| Compound | Space group | Method | Result |
|---|---|---|---|
| MoInMnF6 | #163 | r²SCAN+U | Mn-projected ⟨ω_ph⟩ 195 1/cm; In-projected ⟨ω_ph⟩ 54 1/cm; Mo-projected ⟨ω_ph⟩ 219 1/cm; F-projected ⟨ω_ph⟩ 263 1/cm |
| CuLuO3 | #62 | r²SCAN | Lu-projected ⟨ω_ph⟩ 127 1/cm; Cu-projected ⟨ω_ph⟩ 277 1/cm; O-projected ⟨ω_ph⟩ 438 1/cm |
| Al2PbS4 | #66 | r²SCAN | Pb-projected ⟨ω_ph⟩ 44 1/cm; Al-projected ⟨ω_ph⟩ 329 1/cm; S-projected ⟨ω_ph⟩ 242 1/cm |
| V3CP | #63 | r²SCAN | V-projected ⟨ω_ph⟩ 249 1/cm; C-projected ⟨ω_ph⟩ 613 1/cm; P-projected ⟨ω_ph⟩ 347 1/cm |
| BiBa3O3Cl3 | #62 | r²SCAN+rVV10 | Ba-projected ⟨ω_ph⟩ 98 1/cm; Bi-projected ⟨ω_ph⟩ 111 1/cm; O-projected ⟨ω_ph⟩ 361 1/cm; Cl-projected ⟨ω_ph⟩ 133 1/cm |
| NaC6O2Br4 | #14 | r²SCAN+rVV10 | Na-projected ⟨ω_ph⟩ 166 1/cm; C-projected ⟨ω_ph⟩ 834 1/cm; O-projected ⟨ω_ph⟩ 491 1/cm; Br-projected ⟨ω_ph⟩ 132 1/cm |
| Bi2EuO4I | #123 | r²SCAN | Eu-projected ⟨ω_ph⟩ 135 1/cm; Bi-projected ⟨ω_ph⟩ 108 1/cm; O-projected ⟨ω_ph⟩ 370 1/cm; I-projected ⟨ω_ph⟩ 71 1/cm |
| KCuCO3F | #26 | r²SCAN | K-projected ⟨ω_ph⟩ 141 1/cm; Cu-projected ⟨ω_ph⟩ 206 1/cm; C-projected ⟨ω_ph⟩ 1001 1/cm; O-projected ⟨ω_ph⟩ 519 1/cm; F-projected ⟨ω_ph⟩ 233 1/cm |
| AlZnAsSe | #160 | r²SCAN | Zn-projected ⟨ω_ph⟩ 143 1/cm; Al-projected ⟨ω_ph⟩ 307 1/cm; As-projected ⟨ω_ph⟩ 180 1/cm; Se-projected ⟨ω_ph⟩ 158 1/cm |
| RhScSi | #62 | r²SCAN | Sc-projected ⟨ω_ph⟩ 206 1/cm; Rh-projected ⟨ω_ph⟩ 159 1/cm; Si-projected ⟨ω_ph⟩ 314 1/cm |
| BaP3 | #12 | r²SCAN | phonon band centre 221 1/cm; Debye temp. (from avg. phonon frequency) 423 K; widest gap in the phonon density of states 32 1/cm; zero-point energy (ZPE) 41.0 meV per atom; isochoric specific heat capacity (298 K) 0.385 J g⁻¹ K⁻¹ |
| Tb2S3 | Pnma | r²SCAN | Tb-projected ⟨ω_ph⟩ 108 1/cm; S-projected ⟨ω_ph⟩ 238 1/cm |